{"compound": "InSn", "space_group": "Pm-3m", "method": "HSE03", "calculated VBM–CBM gap [eV]": 0.00, "observed": "InSn (phase not stated): band gap = 0 eV (a metal, no gap)"}
{"compound": "ordered Cd0.5Mg0.5S0.75Se0.25", "space_group": "Amm2", "method": "r²SCAN", "remark": "without LO-TO splitting", "highest Γ-point phonon frequency [cm^-1]": 334}
{"compound": "WInO4", "space_group": "Cmmm", "system": "+2% biaxial strain in the (001) plane", "method": "HSE", "remark": "doubtful: the k-mesh, or the interpolation on it, may be too coarse", "average DOS within approximately ±0.2 eV of the Fermi level [states/eV per atom]": 0.081}
{"compound": "Ge7C", "space_group": "Pm", "method": "r²SCAN", "average volume per atom [Å³/atom]": 19.8}